DFT results

| Compound | System | Functional | Remark | Result |
|---|---|---|---|---|
| amorphous InGaZnO4 generated with a cooling rate of 3 K/ps | Zn atom (neighbours O at 1.92, 1.94 and 1.95 Å; nearest metal Ga at 2.89 Å; 1.7 Å from the defect) at an O vacancy (charge +1; the missing O was bonded to 2 Ga and 1 Zn; nearest metals Ga at 1.6 Å, Zn at 1.7 Å, Ga at 2.1 Å, Zn at 3.6 Å and Zn at 3.6 Å) | HSE06 on r²SCAN geometries | a learned potential made the glass; this form is never the stable one in HSE06 | net s spin on the atom (in its PAW sphere) 0.031 electrons; net p spin on the atom (in its PAW sphere) 0.041 electrons; net d spin on the atom (in its PAW sphere) 0.010 electrons |
| YF3 (010) | reaction YI* + 2 F* → Y vacancy + YF2I(g) at a top Y atom (originally bonded to 8 F), 1.66 nm^2 surface supercell | RPBE//r²SCAN+rVV10 | not checked against measurements | desorption energy of the etch product 3.11 eV |
| the product complex of the gas-phase ligand exchange Ir(CH2CHCH2)(CO)3 + Si2H6 → IrH(CO)3 + CH2CHCH2SiH2SiH3 | singlet | PW6B95-D3(BJ)//ωB97X-D3(BJ) | not checked against measurements | enthalpy at 298 K relative to the separated reactants -63.3 kJ/mol |
| rutile-structured TiO2 with 1 magnesium substituted for titanium and 1 missing oxygen atom per 8 formula units | (101) epilayer commensurately strained on SnO2, most stable atomic arrangement identified, sp. gr. P1, crystallographic axes of ideal rutile | PBEsol | the same calculation in r2SCAN+rVV10 missed its lab check; for one orientation of the dopants; the cell is polar, so this may be a frozen ferroelectric's response; r2SCAN+rVV10 missed a lab check of how strain shifts anatase's soft mode; undoped rutile TiO2 comes out much too soft | soft-mode frequency along a 73 cm-1; soft-mode frequency along b 189 cm-1; soft-mode frequency along c 73 cm-1; soft-mode share of the ionic permittivity along a 0.22; soft-mode share of the ionic permittivity along b 0.46; soft-mode share of the ionic permittivity along c 0.73 |